Calculated properties

loss of H⁺ from the neutral complex [Ge(C2H4NO2)(OH)3(H2O)] to give [Ge(C2H4NO2)(OH)4]⁻ in water, ligand, in any protonation state: glycinate | ωB97M-V/C-PCM//B3LYP-D4 with no outer waters and a literature proton hydration energy (remark: the same calculation in ωB97M-V/SMD missed its lab check) | pK_a at 25 °C: 4.9
[VO(C6H5O2)(OH)(H2O)2]⁺ = [VO(C6H5O2)(OH)2] + H2O + H⁺ (aqueous), ligand, in any protonation state: catecholate | ωB97M-V/SMD//B3LYP-D4 with no outer waters and a literature proton hydration energy (remark: this method missed its lab check; the method's mean absolute error on like measurements is 4.1 log units) | pK_a at 25 °C: -8.2 | ΔrG° at 25 °C: -46.9 kJ/mol
acid dissociation [NbOCl(OH)3(H2O)]⁻ ⇌ [NbOCl(OH)4]²⁻ + H⁺ in aqueous solution | PBE0-D3(BJ)/SMD//B3LYP-D4 with no outer waters and a literature proton hydration energy (remark: the same calculation in ωB97M-V/SMD missed its lab check; the method's mean absolute error on like measurements is 4.1 log units) | pK_a at 25 °C: 11.2
the aqueous equilibrium [InF2(H2O)4]⁺ ⇌ [InF2(OH)(H2O)3] + H⁺ | LC-ωPBE-D3(BJ)/SMD//B3LYP-D4 with no outer waters and a literature proton hydration energy (remark: the same calculation in ωB97M-V/SMD missed its lab check; the method's mean absolute error on like measurements is 4.1 log units; a structure keeps a stray imaginary mode) | pK_a at 25 °C: 5.3
ionic dissociation of CH2O2 in liquid H2O yielding CHO2⁻ + H⁺, ligand, in any protonation state: formate | ωB97M-V/SMD//B3LYP-D4 with no outer waters and a literature proton hydration energy (remark: this method missed its lab check; the method's mean absolute error on like measurements is 3.0 log units) | pK_a at 25 °C: 4.5 | ΔrG° at 25 °C: 25.6 kJ/mol
loss of H⁺ from the neutral complex [Ag(HSO4)(H2O)3] to give [Ag(SO4)(H2O)3]⁻ in water, ligand, in any protonation state: sulfate | ωB97M-V/SMD//B3LYP-D4 with 12 explicit outer waters (remark: this method missed its lab check; the method's mean absolute error on like measurements is 1.6 log units) | pK_a at 25 °C: 1.5 | ΔrG° at 25 °C: 8.6 kJ/mol
aqueous deprotonation reaction [Al(SO4)(H2O)5]⁺ → [Al(SO4)(OH)(H2O)4] + H⁺, ligand, in any protonation state: sulfate | ωB97M-V/SMD//B3LYP-D4 with 12 explicit outer waters (remark: this method missed its lab check; the method's mean absolute error on like measurements is 1.6 log units) | pK_a at 25 °C: 6.0 | ΔrG° at 25 °C: 34.3 kJ/mol
the aqueous equilibrium [Ru(OH)2(H2O)4]⁺ ⇌ [Ru(OH)3(H2O)3] + H⁺ | ωB97M-V/SMD//B3LYP-D4 with no outer waters and a literature proton hydration energy (remark: this method missed its lab check; the method's mean absolute error on like measurements is 4.1 log units) | pK_a at 25 °C: 6.6 | ΔrG° at 25 °C: 37.8 kJ/mol
acid dissociation [TaOF3(OH)(H2O)]⁻ ⇌ [TaOF3(OH)2]²⁻ + H⁺ in aqueous solution | PBE0-D3(BJ)/SMD//B3LYP-D4 with no outer waters and a literature proton hydration energy (remark: the same calculation in ωB97M-V/SMD missed its lab check; the method's mean absolute error on like measurements is 4.1 log units) | pK_a at 25 °C: 11.7
[TiO(C2H5NO2)(H2O)4]²⁺(aq) ⇌ [Ti(C2H5NO2)(OH)3(H2O)2]⁺(aq) + H⁺(aq), ligand, in any protonation state: glycinate | r2SCAN-D4/SMD//B3LYP-D4 with 12 explicit outer waters (remark: the same calculation in ωB97M-V/SMD missed its lab check; the method's mean absolute error on like measurements is 2.6 log units) | pK_a at 25 °C: 1.1
acid dissociation [WO2(C6H6O7)(OH)]⁻ ⇌ [WO2(C6H5O7)(OH)]²⁻ + H⁺ in aqueous solution, ligand, in any protonation state: citrate | ωB97M-V/SMD//B3LYP-D4 with 12 explicit outer waters (remark: this method missed its lab check; the method's mean absolute error on like measurements is 1.6 log units) | pK_a at 25 °C: 3.4 | ΔrG° at 25 °C: 19.6 kJ/mol
[Cu(NO3)(H2O)5]⁺ = [Cu(NO3)(OH)(H2O)3] + H2O + H⁺ (aqueous), ligand, in any protonation state: nitrate | PBE0-D3(BJ)/SMD//B3LYP-D4 with 12 explicit outer waters (remark: the same calculation in ωB97M-V/SMD missed its lab check; the method's mean absolute error on like measurements is 2.2 log units) | pK_a at 25 °C: 4.4